When a V atom occupying the Pt lattice site in an unsupported 1T-PtSe2 monolayer is calculated with rev-vdW-DF2 (remark: not checked against measurements), the formation energy when neutral (from bcc V and fcc Pt) is -0.32 eV.

We ran r2SCAN+rVV10 on Te adatom on free-standing monolayer 2H-MoS2 (remark: not checked against measurements) and found that its ΔE_f (q = 0, solid Te reference) is 1.46 eV.

We ran r2SCAN+rVV10 on Nb on W's site beside an adatom of H in free-standing monolayer 2H-WS2 (remark: the same atoms are lower as another defect; not checked against measurements) and found that its formation energy when neutral (from bcc Nb, H2 gas and bcc W) is -0.38 eV.

When Cr adatom on free-standing monolayer 2H-MoTe2 is calculated with r2SCAN+rVV10 (remark: the same atoms are lower as another defect; not checked against measurements), the E_f(q = 0), μ_Cr = μ(bcc Cr) is 2.62 eV.

When Zr_Cl in free-standing monolayer β-ZrNCl is calculated with rev-vdW-DF2 (remark: depends on the cell's size; not checked against measurements), the formation energy when neutral (from hcp Zr and Cl2 gas) is 6.08 eV.

We ran r2SCAN+rVV10 on Au on N's site in free-standing monolayer h-BN (remark: not checked against measurements) and found that its formation energy when neutral (from fcc Au and N2 gas) is 8.14 eV.

When substitutional O on the S site in freestanding 1T-HfS2 monolayer is calculated with HSE (remark: a lower bound, as the guest's own compounds aren't counted; not checked against measurements), the defect formation energy in the neutral charge state, Hf-rich limit, O2 gas as the O reservoir is -4.98 eV and the defect formation energy in the neutral charge state, S-rich limit, O2 gas as the O reservoir is -2.32 eV.

When freestanding monolayer β-antimonene with one adsorbed Sb atom is calculated with rev-vdW-DF2 (remark: depends on the cell's size; not checked against measurements), the ΔE_f (q = 0, solid Sb reference) is 1.29 eV and the formation energy when neutral (with Sb from the monolayer itself) is 1.09 eV.